Computed values

Ti3ReSe8 [P-3m1] was studied in rev-vdW-DF2, where its density equals 6.312 g cm⁻³, its mean NN distance equals 2.548 Å, its lattice constant a equals 3.504 Å, its c lattice constant equals 23.79 Å and its avg. NN distance at the Re site (6 neighbors) equals 2.543 Å.
MnF3 [Pm-3m] (spins alternating (111) planes) was studied in RPA@r²SCAN (remark: doubtful: it includes the strain energy of another functional's geometry), where its total energy relative to the ferromagnetically initialized calculation equals 156.3 meV per Mn atom.
Within vdW-DF2, IrCu3Al4 [Cmmm] is found to have a theoretical energy gap of 0.00 eV.
Within r²SCAN+rVV10, IrFeZn6 [Pmm2] (remark: not the ground state) is found to have an electronic DOS in a window of about ±0.2 eV centered on the Fermi energy of 0.373 states/eV per atom, a spin polarization near the Fermi level of -32.91 % and a largest atomic spin magnetic moment of 2.680 Bohr magnetons.
Ba2Ni2Pd2Sb3 [I-4m2] was studied in DFT (LDA) (remark: doubtful: it includes the strain energy of another functional's geometry), where its formation energy per atom equals -0.53 eV/atom.
AsS2 [Pa-3] was studied in MS0, where its theoretical energy gap equals 0.00 eV.
Within PET-MAD-S 1.6 (machine-learned potential), Pb2SiGe2 [Cm] (+2% uniaxial strain along [100]) is found to have an atomic volume of 29.2 Å³/atom.
Within DFT-HSE06, Ba2UCrO6 [Fm-3m] is found to have a largest atomic spin magnetic moment of 2.809 Bohr magnetons.